First-principles data

At the G0W0@r2SCAN level, FeZrTaO₆ in P4₂nm shows a smallest direct QP gap between same-spin bands from single-shot GW on r2SCAN of 3.51 eV, an exchange splitting of the conduction band minimum from G0W0 on top of r2SCAN of 0.00 eV, a r2SCAN+G0W0 band gap of 3.43 eV and a VBM spin splitting from G0W0 with an r2SCAN starting point of 0.00 eV. At the G0W0@r2SCAN level, FeTiTaO₆ in P4₂nm shows a smallest direct QP gap between same-spin bands from single-shot GW on r2SCAN of 3.16 eV, an exchange splitting of the conduction band minimum from G0W0 on top of r2SCAN of 0.00 eV, a r2SCAN+G0W0 band gap of 3.14 eV and a VBM spin splitting from G0W0 with an r2SCAN starting point of 0.00 eV.